{"compound": "(1 0 0) TiMo surface", "space_group": "Cmmm", "system": "4.7 Å thick layer", "method": "PBEsol", "electron work function [eV]": 3.6}
{"compound": "(11-20) SrCu2Ga surface", "space_group": "R-3m", "system": "4.2 Å thick layer", "method": "PBE+D4", "electron work function [eV]": 3.3}
{"compound": "arsenic triiodide", "system": "Cd_As in a sheet, 1-in-8 replacement", "method": "LDA", "electron work function [eV]": 6.3}
{"compound": "(11-20) Ge3C surface", "space_group": "P3m1", "system": "3.6 Å thick layer", "method": "PBE", "electron work function [eV]": 4.3}
{"compound": "(0 0 1) C54 titanium disilicide surface", "space_group": "Fddd", "system": "6.3 Å thick layer", "method": "PW91", "electron work function [eV]": 3.8, "expt.": "TiSi2 (Fddd): work function 3.95 eV"}
{"compound": "(11-20) layered lithium cobalt oxide surface", "system": "5.6 Å thick layer", "method": "optB86b-vdW", "electron work function [eV]": 4.5, "expt.": "LiCoO2 (R-3m): work function 4.36 eV (p-type)"}
{"compound": "Sn2GeTe6", "system": "two-dimensional crystal", "method": "r2SCAN+D3(BJ)", "electron work function [eV]": 5.2}
{"compound": "(0 0 1) pyrite-type palladium diantimonide surface", "system": "6.5 Å thick layer", "method": "PBEsol", "electron work function [eV]": 4.6}